FeSn(BO3)2 (space group P-1, #2) by r2SCAN+U => rms displacement along one axis at 0 K (Fe) 0.041 Å, rms displacement along one axis at 0 K (Sn) 0.030 Å, rms displacement along one axis at 0 K (B) 0.051 Å, rms displacement along one axis at 0 K (O) 0.053 Å
MgNiP4O12 (space group C2/c) by r2SCAN+U and HSE06 => static dielectric constant 5.4
CaPdIn2 (space group Cmcm, #63) by DFT (r2SCAN) => plasma energy (a) 4.8 eV, plasma energy (b) 4.2 eV, plasma energy (c) 5.6 eV
Ba2TeF2 (space group I4/mmm, #139) by r2SCAN+rVV10 => rms displacement at 298 K (Ba, c) 0.105 Å, rms displacement at 298 K (Ba, perpendicular to c) 0.099 Å, rms displacement at 298 K (Te, c) 0.118 Å, rms displacement at 298 K (Te, perpendicular to c) 0.102 Å, rms displacement at 298 K (F, c) 0.119 Å, rms displacement at 298 K (F, perpendicular to c) 0.113 Å